First-principles data

With HSE, we obtain for Gd3Pd2Rh4In3 (space group Imm2) a DOS within ~0.4 eV of E_F of 0.446 states/eV per atom, a spin polarization around the Fermi energy of 3.90 % and a maximum local spin moment of 7.109 μB. With r²SCAN, we obtain for ordered Ba0.5Ca0.5AgAs (space group P-3m1) (biaxially strained by +2% in the (11-20) plane, cell otherwise fixed) an energy relative to the unstrained structure of 7.462 meV atom⁻¹ and an average in-plane stress (tensile positive) of 2.280 GPa.